First-principles data

With ωB97M-V/SMD//B3LYP-D4, we obtain for the aqueous cleavage of the Si-C bond of Si(OH)3-CH2SiH3 (a cluster model of SiC or SiCO) by HF (2 further explicit waters, etchant at 1 mol/L, dissociative path) (remark: this method missed its lab check) a gas-phase electronic term ΔE‡_gas of the Gibbs energy of activation at 25 °C of 86.7 kJ/mol, a solvation part of ΔG_act (continuum model, T = 25 °C) of 23.7 kJ/mol, a ΔZPVE term in ΔG‡ (25 °C) of 1.3 kJ/mol, a thermal enthalpy contribution to ΔG‡ at 25 °C of -0.8 kJ/mol and an entropic contribution (−TΔS‡) to the Gibbs free energy of activation at 25 °C of 49.4 kJ/mol. With scalar-relativistic Hartree-Fock, we obtain for an isolated pair of neutral Ge and Rb atoms (lowest electronic state found, relative to the separate atoms) (remark: not checked against measurements) an interaction energy at a separation of 2.2 Å of 2.878 eV, an interaction energy at a separation of 2.4 Å of 1.063 eV and an interaction energy at a separation of 2.6 Å of -0.033 eV. Calculations on Ge-substituted Hf0.5Zr0.5O2 with the tetragonal P42/nmc structure and an Ge cation fraction of 6.25% (Hf15Zr15Ge2O64 SQS supercell, one configuration, matched to the polar phase's (001) plane at +2% biaxial strain, own lowest-energy orientation) with HSE06 on r²SCAN+rVV10 geometries (remark: not checked against measurements; the tetragonal cell is distorted, and is tetragonal only on average) yield a top of the occupied states relative to that of the polar orthorhombic Pca2_1 film, anion-aligned of -0.05 eV and a lowest unoccupied level relative to that of the polar Pca21 film, aligned at the anions of 0.17 eV. With scalar-relativistic r²SCAN, we obtain for a two-atom system of uncharged Ge and W in free space (positive sign corresponds to δ+ on W, lowest electronic state obtained) a dipole moment with the atoms 1.4 Å apart of 0.10 D, a dipole moment with the atoms 1.5 Å apart of 0.60 D, a dipole moment with the atoms 1.6 Å apart of 1.00 D, a dipole moment with the atoms 1.8 Å apart of 1.59 D, a dipole moment with the atoms 2 Å apart of 2.00 D and a dipole moment with the atoms 2.2 Å apart of 2.29 D. With optB88-vdW//rev-vdW-DF2, we obtain for the reaction CH3C(C)(CH2)NH2* → CH3C(CH2)NH2* + C* on Co(0001) (remark: not checked against measurements) a ΔE_rxn (species adsorbed separately) of 0.04 eV. Calculations on the reaction ZnCl(NH2)(g) + e⁻ → Zn(NH2)⁻(g) + Cl(g) with CCSD(T)//ωB97X-D3(BJ) (remark: not checked against measurements) yield a reaction threshold energy from thermochemistry at 0 K of 3.44 eV. With rev-vdW-DF2//r²SCAN+rVV10, we obtain for the reaction Al (adatom) + Si (top layer) → Al (top layer) + Si (adatom) (incorporation of an adatom) on clean Si(001)-2x1 with its in-plane lattice constant changed by −3.0% (surface cell area 2.22 nm²) (remark: not checked against measurements; includes a rearrangement of the surface) a ΔE_inc (negative if favourable) of 0.08 eV. Calculations on vacancy-assisted cobalt migration in cubic ruthenium monoaluminide in #221 (Ru-site substitutional–vacancy pair, vacancy also on the Ru site) with RPBE on r²SCAN geometries (remark: not checked against measurements; an upper bound; activation energies built on it missed their lab check) yield an activation energy for migration in three dimensions of 2.06 eV and a highest saddle-point energy for solute jumps, relative to the most stable solute–vacancy pair of 1.99 eV. With PBE0-D3(BJ)//ωB97X-D3(BJ), we obtain for gaseous GaH (name: gallium monohydride) an IP_vert of 8.37 eV. Calculations on the reaction SiH4(g) + H* → SiH3* + H2(g) (exchange with a surface group; the molecule's H atom bonds to the surface group's H atom, and the rest of the molecule stays on the surface) at a surface P atom on H-covered 2×2 GaP(001) surface (one H atom per surface dimer, 1.18 nm² supercell) with r²SCAN+rVV10 (remark: not checked against measurements) yield an energy of adsorption before reaction, with negative values for bound states of -0.25 eV, an E_rxn (separated products vs. separated reactants) of 0.39 eV, a reaction energy from separated reactants to adsorbed products, before desorption of 0.36 eV and an energy cost of desorbing the gaseous product from the surface of 0.03 eV. With r2SCAN, we obtain for H interstitial in an amorphous In-Ga mixed oxide (In:Ga = 1:2 by moles of metal) (Δμ = 0 relative to ½H2, EF = CBM, sample 1 with 180 atoms) (remark: a learned potential made the glass; not checked against measurements) a site-minimum formation energy, charge +1 of -1.04 eV and a defect formation energy at the lowest-energy site (q = -1, only the hydride counted for q = -1) of 0.63 eV. Calculations on a Ge_Si-Va_Si pair in β-trisilicon tetranitride (charge -1, spin 1/2, about C1 symmetry, nucleus: N with 1 N at 1.48 Å, 1 Si at 1.76 Å and 1 Ge at 1.80 Å, part of the defect, 4.04 Å from the atom with the most spin) with PBEsol on HSE06 geometries yield an isotropic part of the nitrogen-14 hyperfine tensor of -0.14 MHz, an axial part b of the ¹⁴N hyperfine interaction (A∥ = a_iso + 2b) of 0.07 MHz and a spin-up minus spin-down electron count in the atom's Voronoi cell of 0.000 electrons. With LAK on r²SCAN geometries, we obtain for an O atom (bonded to 1 Ga and 2 Zn; 3.19 Å from the defect) at an O vacancy (charge 0; the missing O was bonded to 2 In and 2 Zn; nearest metals In at 1.4 Å, Zn at 2.0 Å, Zn at 2.0 Å, Zn at 3.3 Å and Ga at 3.3 Å) in amorphous InGaZnO4 (cooled at 270 K/ps) (remark: such values missed their lab check; a learned potential made the glass; the structure isn't a minimum in HSE06; includes a lasting rearrangement of the glass) a C_Q(¹⁷O) of 5.25 MHz. Calculations on Mo_Hf in baddeleyite-type hafnium dioxide (net spin moment: 1 μB for charge +1, 2 μB for charge 0) with r²SCAN + one-dimensional multiphonon theory with HSE06 coupling (remark: other routes probably dominate; such values missed their lab check badly, and real capture can be far faster) yield an electron capture cross section by direct multiphonon emission at 300 K for the defect in charge state +1 of 5.7e-21 cm². With transition-state theory on ωB97M-V//r²SCAN+rVV10, we obtain for the reaction MoOCl4 → MoOCl4* (with its Mo=O added across a bond of the surface's Si, which opens) on amorphous SiO2 with 4.1 Si-CH3 groups/nm² (1.45 nm² supercell, gas pressure 10 Pa) (remark: r2SCAN+rVV10 missed its lab check on sticking probabilities; an unconfirmed saddle; may include the release of crowding strain; one patch of a glass that a learned potential made; the slab may have a lower form; with estimated vibrations) an activation energy for reaction out of the adsorbed state from the Arrhenius equation at 250 °C of 1.58 eV, a log10 of the rate constant from the adsorbed state in s⁻¹ at 250 °C of -2.5, a log10 of the reverse rate constant in s⁻¹ at 250 °C of 8.5 and a log10 of the forward turnover frequency in s⁻¹ at 250 °C, neglecting the reverse reaction of -9.8. With B2GP-PLYP-D3(BJ)//ωB97X-D3(BJ), we obtain for gaseous CoCp(CNMe) (name: (cyclopentadienyl)(methyl isocyanide)cobalt) (remark: not checked against measurements; spin-contaminated; an electronic state is unsure) a vertical detachment energy of the anion of 1.60 eV.